Simulation summary

When a single zinc impurity atom in tetragonal MoSi (P4/nmm) is calculated with r²SCAN, the solution energy of Zn on the Si site is 0.82 eV, the heat of solution of zinc on the silicon sublattice at the solubility limit is 0.82 eV and the change in supercell volume on replacing one silicon atom with zinc is 1.7 Å^3.